Zr5CrN6 [C2/m, No. 12] by vdW-DF2 (remark: not the ground state) → N(E) within ~0.4 eV of E_F 0.367 states/eV per atom, spin polarization near E_F -4.01 %, largest on-site spin moment 2.192 μ_B